Calculated properties

Crystal  Theory  Remark  Result
NaTa0.25Sb0.75O3/PbTiO3 on NdGaO3(001)  a dielectric-dependent hybrid + spin-orbit coupling  -  VBO (first layer relative to the second layer) -2.06 eV; calculated bandgap of the first layer 4.58 eV; calculated bandgap of the second layer 2.31 eV
Al0.125Ga0.875N/AlN heterostructure, coherently strained to (0001)-oriented GaN  HSE06 + spin-orbit coupling  this method failed a lab check: barrier for holes  VBO (first layer relative to the second layer) 0.400 eV
SrTiO3/SrGeO3 heterostructure, coherently strained to (001)-oriented La0.5Y0.5GaO3  a dielectric-dependent hybrid + spin-orbit coupling  -  VBO (first layer relative to the second layer) 0.125 eV; calculated bandgap of the first layer 3.57 eV; calculated bandgap of the second layer 2.39 eV
Ge/In0.25Al0.3125Ga0.4375As heterostructure, coherently strained to (110)-oriented GaAs  HSE06 + spin-orbit coupling  -  VBO (first layer relative to the second layer) 0.633 eV; calculated bandgap of the first layer 0.711 eV; calculated bandgap of the second layer 1.46 eV
β-Al0.25In0.5Ga1.25O3/β-Al0.5In0.5GaO3 heterostructure, coherently strained to (010)-oriented β-Ga2O3  a dielectric-dependent hybrid + spin-orbit coupling  this method failed a lab check: barrier for holes  VBO (first layer relative to the second layer) -0.0626 eV
NaTa0.5Sb0.5O3/PbTiO3 heterostructure, coherently strained to (001)-oriented GdScO3  a dielectric-dependent hybrid + spin-orbit coupling  -  VBO (first layer relative to the second layer) -1.57 eV; calculated bandgap of the first layer 4.88 eV; calculated bandgap of the second layer 2.42 eV
In0.1875Ga0.8125N/GaN heterostructure, coherently strained to (0001)-oriented In0.1875Ga0.8125N  HSE06 + spin-orbit coupling  this method failed a lab check: barrier for holes  VBO (first layer relative to the second layer) 0.121 eV
In0.0625Ga0.9375N/AlN on Al0.875Ga0.125N(0001)  HSE06 + spin-orbit coupling  this method failed a lab check: barrier for holes  VBO (first layer relative to the second layer) 0.940 eV
Al0.6875Ga0.3125N/Al0.9375Ga0.0625N heterostructure, coherently strained to (0001)-oriented GaN  HSE06 + spin-orbit coupling  this method failed a lab check: barrier for holes  VBO (first layer relative to the second layer) 0.0785 eV
PbTiO3/SrHf0.5Ti0.5O3 heterostructure, coherently strained to (001)-oriented SrTiO3  a dielectric-dependent hybrid + spin-orbit coupling  -  VBO (first layer relative to the second layer) 1.44 eV; calculated bandgap of the first layer 2.41 eV; calculated bandgap of the second layer 4.81 eV
Al0.25Ga0.75N/In0.375Ga0.625N heterostructure, coherently strained to (0001)-oriented ZnO  HSE06 + spin-orbit coupling  this method failed a lab check: barrier for holes  VBO (first layer relative to the second layer) -0.426 eV
AlN/Al0.625Ga0.375N heterostructure, coherently strained to (0001)-oriented AlN  HSE06 + spin-orbit coupling  this method failed a lab check: barrier for holes  VBO (first layer relative to the second layer) -0.300 eV
ZnS0.5Te0.5/AlP0.6875Sb0.3125 heterostructure, coherently strained to (110)-oriented GaAs  HSE06 + spin-orbit coupling  -  VBO (first layer relative to the second layer) -0.441 eV; calculated bandgap of the first layer 2.20 eV; calculated bandgap of the second layer 1.41 eV
Al0.6875Ga0.3125N/AlN heterostructure, coherently strained to (10−10)-oriented AlN  HSE06 + spin-orbit coupling  this method failed a lab check: barrier for holes  VBO (first layer relative to the second layer) 0.289 eV
Al0.6875Ga0.3125N/AlN heterostructure, coherently strained to (10−10)-oriented Al0.5Ga0.5N  HSE06 + spin-orbit coupling  this method failed a lab check: barrier for holes  VBO (first layer relative to the second layer) 0.366 eV
β-In0.25Ga1.75O3/β-Al1.5In0.5O3 on β-In0.25Ga1.75O3(−201)  a dielectric-dependent hybrid + spin-orbit coupling  this method failed a lab check: barrier for holes  VBO (first layer relative to the second layer) 0.256 eV
GaN/Al0.875Ga0.125N heterostructure, coherently strained to (0001)-oriented Al0.625Ga0.375N  HSE06 + spin-orbit coupling  this method failed a lab check: barrier for holes  VBO (first layer relative to the second layer) 0.675 eV
β-Al0.25Ga1.75O3/β-Al1.5Ga0.5O3 heterostructure, coherently strained to (010)-oriented β-Al1.25Ga0.75O3  a dielectric-dependent hybrid + spin-orbit coupling  this method failed a lab check: barrier for holes  VBO (first layer relative to the second layer) 0.189 eV
Si0.125Ge0.875/In0.25Ga0.75P0.5Sb0.5 heterostructure, coherently strained to (110)-oriented In0.25Ga0.75As  HSE06 + spin-orbit coupling  -  VBO (first layer relative to the second layer) 0.218 eV; calculated bandgap of the first layer 0.392 eV; calculated bandgap of the second layer 1.08 eV
β-In0.25Ga1.75O3/β-AlGaO3 heterostructure, coherently strained to (010)-oriented β-Al0.5In0.25Ga1.25O3  a dielectric-dependent hybrid + spin-orbit coupling  this method failed a lab check: barrier for holes  VBO (first layer relative to the second layer) -0.0337 eV
KNbO3/Ba0.5Pb0.5ZrO3 on Sr0.5Pb0.5Hf0.5Sn0.5O3(001)  a dielectric-dependent hybrid + spin-orbit coupling  -  VBO (first layer relative to the second layer) -0.383 eV; calculated bandgap of the first layer 2.74 eV; calculated bandgap of the second layer 4.17 eV
Al0.1875Ga0.8125N/Al0.8125Ga0.1875N heterostructure, coherently strained to (10−10)-oriented Al0.1875Ga0.8125N  HSE06 + spin-orbit coupling  this method failed a lab check: barrier for holes  VBO (first layer relative to the second layer) 0.419 eV
ZnO/Mg0.375Zn0.625O on Al0.5Ga0.5N(0001)  HSE06 + spin-orbit coupling  this method failed a lab check: barrier for holes  VBO (first layer relative to the second layer) 0.363 eV
Sr0.5Pb0.5Hf0.5Sn0.5O3/SrHf0.5Ti0.5O3 heterostructure, coherently strained to (001)-oriented Sr0.5Pb0.5Hf0.5Sn0.5O3  a dielectric-dependent hybrid + spin-orbit coupling  -  VBO (first layer relative to the second layer) 0.661 eV; calculated bandgap of the first layer 4.53 eV; calculated bandgap of the second layer 4.54 eV
Al0.5Ga0.5As0.5P0.5/MgS on GaAs(110)  HSE06 + spin-orbit coupling  -  VBO (first layer relative to the second layer) 2.33 eV; calculated bandgap of the first layer 1.98 eV; calculated bandgap of the second layer 4.53 eV
PbSn0.75Ti0.25O3/CaHfO3 heterostructure, coherently strained to (001)-oriented PbSn0.75Ti0.25O3  a dielectric-dependent hybrid + spin-orbit coupling  -  VBO (first layer relative to the second layer) 0.817 eV; calculated bandgap of the first layer 3.45 eV; calculated bandgap of the second layer 6.63 eV
In0.625Ga0.375As0.5625P0.4375/In0.5Al0.5As0.375P0.625 heterostructure, coherently strained to (001)-oriented In0.5Al0.5As0.375P0.625  HSE06 + spin-orbit coupling  -  VBO (first layer relative to the second layer) 0.420 eV; calculated bandgap of the first layer 1.04 eV
AlAs0.875P0.125/ZnS0.25Te0.75 heterostructure, coherently strained to (110)-oriented Zn0.75Cd0.25Se  HSE06 + spin-orbit coupling  -  VBO (first layer relative to the second layer) -0.312 eV; calculated bandgap of the first layer 1.89 eV; calculated bandgap of the second layer 1.88 eV
ZnO/Cd0.25Zn0.75O heterostructure, coherently strained to (0001)-oriented ZnO  HSE06 + spin-orbit coupling  this method failed a lab check: barrier for holes  VBO (first layer relative to the second layer) -0.0613 eV
In0.25Al0.1875Ga0.5625N/In0.125Ga0.875N heterostructure, coherently strained to (0001)-oriented GaN  HSE06 + spin-orbit coupling  this method failed a lab check: barrier for holes  VBO (first layer relative to the second layer) -0.0493 eV
In0.25Ga0.75As0.8125P0.1875/In0.4375Al0.3125Ga0.25P heterostructure, coherently strained to (001)-oriented GaAs  HSE06 + spin-orbit coupling  -  VBO (first layer relative to the second layer) 0.644 eV; calculated bandgap of the first layer 1.17 eV
NaSbO3/AgNb0.75Sb0.25O3 heterostructure, coherently strained to (001)-oriented NdGaO3  a dielectric-dependent hybrid + spin-orbit coupling  -  VBO (first layer relative to the second layer) -1.53 eV; calculated bandgap of the first layer 3.60 eV; calculated bandgap of the second layer 2.56 eV